First-principles data

Formula & Space group & System & Functional & Remark & Result \\
\hline
SnGeSi6 & P-42m, tetragonal & substitutional Sb impurity at the Ge site (Sb_Ge), 1 of 4 replaced & PBE & - & calculated ε(lowest unoccupied) − ε(highest occupied) 0.000 eV \\
In2AsP & P3m1, trigonal & substitutional Zn impurity at the In site (Zn_In) (next to 1 As and 3 P), 1 of 18 replaced & PBEsol & - & calculated ε(lowest unoccupied) − ε(highest occupied) 0.000 eV \\
Ga2TeSe & P-6m2, hexagonal & substitutional Sb impurity at the Te site (Sb_Te), 1 of 8 replaced & PBE+D3(BJ) & - & calculated ε(lowest unoccupied) − ε(highest occupied) 0.000 eV \\
Sb2Se25 & C2, monoclinic & well-separated dopants & PBE+D3(BJ) & - & calculated ε(lowest unoccupied) − ε(highest occupied) 0.000 eV \\
wurtzite indium nitride & P63mc, hexagonal & substitutional Pb impurity at the In site (Pb_In), 1 of 18 replaced & r2SCAN & - & calculated ε(lowest unoccupied) − ε(highest occupied) 0.000 eV \\
YSc2N3 & Cmcm & C substituting for N (next to 4 Sc and 2 Y), 4.17% C & r2SCAN & - & calculated ε(lowest unoccupied) − ε(highest occupied) 0.000 eV \\
Si2GeSn & Pmm2, orthorhombic & substitutional Ga impurity at the Si site (Ga_Si) (next to 2 Si and 2 Sn), -2.4% biaxial strain in the (001) plane ({001} in the parent tetragonal cell), 1/16 doping & PBEsol & - & calculated ε(lowest unoccupied) − ε(highest occupied) 0.000 eV \\
CuAu-ordered InGaSb2 & - & neutral Sb-on-In antisite (Sb_In), 32 atoms per supercell & PBE & - & calculated ε(lowest unoccupied) − ε(highest occupied) 0.000 eV \\
WMoS4 & P-6m2 & neutral Mo vacancy, 24-atom cell & rev-vdW-DF2 & doubtful: the moment doesn't fit the electron count, so bands are partly filled on this k-mesh & calculated ε(lowest unoccupied) − ε(highest occupied) 0.000 eV \\
InGaSeTe & P-6m2, hexagonal & substitutional Bi impurity at the Te site (Bi_Te), 1 of 8 replaced & PBE+D3(BJ) & doubtful: the moment doesn't fit the electron count, so bands are partly filled on this k-mesh & calculated ε(lowest unoccupied) − ε(highest occupied) 0.000 eV \\
InGaAlN3 & P3m1, trigonal & substitutional Ge impurity at the N site (Ge_N) (next to 1 Ga and 3 In), 1 of 18 replaced & LDA & doubtful: the moment doesn't fit the electron count, so bands are partly filled on this k-mesh & calculated ε(lowest unoccupied) − ε(highest occupied) 0.000 eV \\
Pb3Sn3S5Se & Cm, monoclinic & neutral Pb vacancy defect (Vac_Pb) (next to 6 S), 36 atoms per supercell & PBEsol & - & calculated ε(lowest unoccupied) − ε(highest occupied) 0.000 eV \\
Cs3AlO3 & P21/c, monoclinic & substitutional P impurity at the O site (P_O) (site 2 of 3), 1 of 12 replaced & HSE06@PBE & - & calculated ε(lowest unoccupied) − ε(highest occupied) 1.546 eV; net spin magnetization integrated over the cell 1 μB; maximum site-projected spin moment 0.259 μB \\
alpha-germanium telluride & - & neutral Te-on-Ge antisite (Te_Ge), 32 atoms per supercell & HSE06 & doubtful & calculated ε(lowest unoccupied) − ε(highest occupied) 0.000 eV \\
InGaPAs & P3m1, trigonal & neutral In-on-Ga antisite (In_Ga) (next to 1 As and 3 P), 32 atoms per supercell & PBE & - & calculated ε(lowest unoccupied) − ε(highest occupied) 0.000 eV \\
Ga2AsSb & Pmm2, orthorhombic & - & HSE06 & doubtful: the step to a band edge, which was taken from another method's bands, may not hold here & calculated ε(lowest unoccupied) − ε(highest occupied) 0.000 eV \\